{"formula": "Sb2GaP3", "sg": "P3m1, No. 156", "xc": "PBE", "remark": "without LO-TO splitting", "top zone-centre optical mode [cm^-1]": 388}
{"formula": "ordered Hf0.5Ti0.5CuGe", "sg": "I4mm, No. 107", "case": "+1.2% biaxial strain in the (110) plane", "xc": "PBEsol", "(110) out-of-plane strain [%]": -0.446}